rev-vdW-DF2//r²SCAN+rVV10 run on fluorinated α-Al₂O₃(0001) with 15.3×10¹⁴ F/cm², ligand transfer F* + BI3 → I* + BFI2, which hands I to a top Al atom (originally bonded to 3 O and 3 F), 1.37 nm² surface cell (remark: not checked against measurements; a surface atom is also pulled from its site; the product has a lower form) finished: net reaction energy including product desorption, relative to the separated reactants = 1.90 eV, desorption energy of the volatile product = 0.40 eV
harmonic transition-state theory on rev-vdW-DF2 run on the reaction SiClCH2CHCH2* → SiCH2CHCH2* + Cl* on Ni/Si-terminated NiSi(010) (axes b < a < c) (remark: this method missed its lab check on barriers) finished: log10 k_f(200 °C) in s⁻¹ = 9.3, log10 k_f(300 °C) in s⁻¹ = 9.9, log10 k_f(400 °C) in s⁻¹ = 10.3, base-10 logarithm of the per-site reverse rate constant in s⁻¹ at 300 °C and unit coverages = 10.4